Computed values

Compound & Space group & Case & Functional & Remark & Result \\
\hline
Ge5SiAsP5 & Cm & sheet, 3 layers & HSE06@PBE & doubtful & valence band maximum below the vacuum level 5.13 eV \\
CuPt-ordered GaInSb2 & - & - & SevenNet-l3i5 (machine-learned potential) & - & V/N 33.3 A^3/atom \\
Fe4Ni7Pt5 & Cmm2 & - & r2SCAN+rVV10 & - & average DOS within approximately ±0.4 eV of the Fermi level 0.586 states/eV per atom; spin polarization near EF -55.22 %; largest on-site spin moment 3.349 Bohr magnetons \\
GaInS2 & P3m1 & freestanding sheet, 4 layers & PBE+D3(BJ) & doubtful & valence band maximum below the vacuum level 6.25 eV \\
MgZnO2 & P4/mmm & neutral Zn vacancy, 32-atom cell & LDA & doubtful: the moment doesn't fit the electron count, so bands are partly filled on this k-mesh & net μ_spin per cell 0.503 Bohr magnetons; largest on-site spin moment 0.072 Bohr magnetons \\
CsAlO2 & I41/amd & Si substituting for Al, under -1% of biaxial strain in the (001) plane, 1 in 8 & PBE & doubtful & net μ_spin per cell 0.000 Bohr magnetons; largest on-site spin moment 0.000 Bohr magnetons \\
InGaS3 & R3c & - & r2SCAN+D3(BJ) & - & V/N 19.9 A^3/atom \\
GaInMgO4 & R3m & Cd_In, 1 in 4 & r2SCAN & - & a 3.345 angstrom; unit-cell edge length c 25.34 angstrom; average of the 6 shortest interatomic distances from the doping site 2.266 angstrom; volume change per atom 0.727 % \\
AsB2GaN2 & Cm & (010) facet, 9.1 Å film & LDA & doubtful: the cells may differ in a second way, such as a distortion that only some of them made, so their differences needn't come from the stated change & E_surf -0.07 J/m^2 \\
Al3GaN6Sc2 & Amm2 & C_N (site 3 of 6), 16.7% C & SCAN & - & calculated largest spacing between adjacent energy levels near the Fermi level 1.820 eV; calculated energy gap between occupied and unoccupied states 0.000 eV \\
Al2Mg & P-3m1 & (11-20) facet, 4.4 Å film & LDA & - & E_surf 0.96 J/m^2 \\
In5P4Sb & R3m & - & PBEsol & - & lowest zone-center optical phonon frequency (negative if imaginary) 27.16 cm-1 \\